Simulation summary

vdW-DF-cx gives BiAsTe in P3m1 a heat of formation of -0.05 eV atom⁻¹. PBEsol gives YSc2AlN4 in P1 a heat of formation of -1.71 eV atom⁻¹. PET-OMat-S (machine-learned potential) predicts that Hf2CN in C2/m (C2/m-type ordering) has a heat of formation of -1.47 eV atom⁻¹. PBEsol predicts that FeCo3 in C2/m (remark: doubtful: it includes the strain energy of another functional's geometry) has a heat of formation of 0.04 eV atom⁻¹. SevenNet-l3i5 (machine-learned potential) predicts that Ti4CP2 in P-62m has a heat of formation of -1.17 eV atom⁻¹. vdW-DF-cx predicts that Mo2PSe2 in R-3m (remark: doubtful: it includes the strain energy of another functional's geometry) has a heat of formation of -0.29 eV atom⁻¹. PBE predicts that Sn3SiO8 in R-3 (remark: doubtful: it includes the strain energy of another functional's geometry) has a heat of formation of -1.68 eV atom⁻¹. r2SCAN gives YSbO4 in I41/amd (remark: doubtful) a heat of formation of -2.50 eV atom⁻¹. PET-OMat-S (machine-learned potential) predicts that AlBP2 in P-4m2 has a heat of formation of -0.27 eV atom⁻¹. PET-OMat-S (machine-learned potential) predicts that AsGa2AlN4 in P-42m has a heat of formation of -0.24 eV atom⁻¹. SevenNet-0 (machine-learned potential) predicts that NaCa in P4/mmm has a heat of formation of 0.09 eV atom⁻¹. PBE gives Fe2AgCo in Cmmm (remark: doubtful: it includes the strain energy of another functional's geometry) a heat of formation of 0.25 eV atom⁻¹. rVV10 gives W2S3Se in P-3m1 (P-3m1 order with 20% unlike pairs) (remark: doubtful: it includes the strain energy of another functional's geometry) a heat of formation of -0.76 eV atom⁻¹. MACE-MPA-0 (machine-learned potential) predicts that SnPbZr2O6 in Pmm2 has a heat of formation of -2.57 eV atom⁻¹. PBEsol predicts that Pb3Nb2SnO9 in Pm has a heat of formation of -1.95 eV atom⁻¹. PBE gives In2O3 (diindium trioxide) in Pnma a heat of formation of -1.34 eV atom⁻¹. In the lab, In2O3 (Ia-3) shows a formation enthalpy of -221.3 kcal/mol, or -1.919 eV/atom (298 K).